Calculated properties

Crystal, Case, Theory, Remark, Result
magnesium substituting for indium near the interface of amorphous HfO2 on amorphous In3GaZn2O8, "distance to interface 2 = 1.1 Å, in a-In3GaZn2O8, O coordination number 6", HISS, one site in one model; a metastable level in HSE06; not converged with the cell's size; the same calculation in HSE06 missed its lab check, transition level above valence band of amorphous In3GaZn2O8 (0/-1) 1.54 eV
interstitial oxygen near the interface between amorphous Al2O3 and the underlying amorphous In3GaZn2O8, "6.2 Å from interface 2 inside amorphous In3GaZn2O8, coordinated by 1 In + 2 O in the +2 charge state and by 2 In + 1 Zn in the -2 state", hybrid DFT (HSE06), one site in one model; a metastable level; this method missed its lab check, transition level above valence band of amorphous In3GaZn2O8 (+1/0) 1.04 eV; transition level below conduction band of amorphous In3GaZn2O8 (+1/0) 1.23 eV; transition level above valence band of amorphous Al2O3 (+1/0) 1.50 eV; transition level below conduction band of amorphous Al2O3 (+1/0) 3.94 eV